Crystal; Case; Method; Remark; Quadrupole coupling C_Q of ¹⁷O [MHz]; Field-gradient asymmetry η
amorphous InGaZnO4 of low density (4.75 g/cm³); "O atom (of a hydroxyl; neighbours Zn at 2.09 Å (which has 4 O), Zn at 2.11 Å (4 O), In at 2.26 Å (6 O); H at 0.975 Å; 0.98 Å from the defect) at interstitial H (charge +1; as a hydroxyl; nearest metals Zn at 2.4 Å, In at 2.5 Å, Zn at 2.6 Å, Ga at 3.3 Å and Ga at 3.7 Å)"; LAK on r²SCAN geometries; "such values missed their lab check; a learned potential made the glass"; -5.54; 0.40